First-principles data

formula  symmetry  case  method  remark  result
otherwise clean Si(001)-(2×1) surface  -  band of the bend of GeH bonded to three Si (2 modes per cell) at the reacting site before the step Cl* + H* → HCl(g) (at neighbouring atoms of two dimers in one row (Si-Cl and Ge-H)), 2.4 nm² cell  rev-vdW-DF2  -  harmonic band position averaged over modes with intensities as weights 538 cm⁻¹
(101)-oriented alpha-cristobalite SiO₂ with 4.9 Q3 Si-OH surface sites per nm²  -  band of the antisymmetric Si-O stretch of O bonded to two Si (one mode per cell) at the reacting site after the step O-H* + SiMe3Cl → O-SiMe2Cl* + CH4, 1.6 nm² cell  rev-vdW-DF2  such values missed their lab check in r2SCAN+rVV10; the product may have lower forms  harmonic vibrational frequency 1075 cm⁻¹
(0001)-oriented α-Al₂O₃ with a hydroxylated surface (15.3 bridging OH sites/nm²)  -  band of the bend of OH bonded to two Al (the higher in wavenumber of 2 such; 4 modes per cell) at the reacting site before the step O-H* + Hf(OMe)4 → O-Hf(OMe)3* + MeOH, 1.4 nm² cell  PBEsol  such values missed their lab check in r2SCAN+rVV10  harmonic band position averaged over modes with intensities as weights 920 cm⁻¹
monoclinic HfO₂  No. 14  interstitial nitrogen (Nᵢ), charge +2, C1 symmetry, local vibrational mode: the 2nd highest of 2, an asymmetric O-N-O stretch  RPBE at r²SCAN's lattice  its lab check passed, but had no case like this  harmonic frequency 889 cm⁻¹
hydroxylated β-Ga₂O₃(010) bearing 5.8 terminal OH and 5.8 μ-OH per nm²  -  band of the O-H stretch of hydrogen-bonded OH bonded to two Ga (the 2nd highest in wavenumber of 4 such; 2 modes per cell), 1.4 nm² cell  PBEsol  such values missed their lab check in r2SCAN+rVV10  harmonic band position averaged over modes with intensities as weights 2756 cm⁻¹
β-Si3N4  P63/m  C on Si's site next to O on N's site, charge +1, Cs symmetry, local vibrational mode: the 2nd highest of 3  r²SCAN  -  harmonic frequency 1209 cm⁻¹; harmonic vibrational wavenumber after ¹²C → ¹³C isotopic substitution of the defect's C 1181 cm⁻¹
4H-SiC  -  nitrogen-nitrogen pair (Nᵢ–Nᵢ), 4H polytype, charge -2, Cs symmetry, local vibrational mode: the 2nd highest of 6 found about its light atoms, mainly a stretch of C-N  HSE06 at r²SCAN's lattice  further local modes may be missing  harmonic frequency 1177 cm⁻¹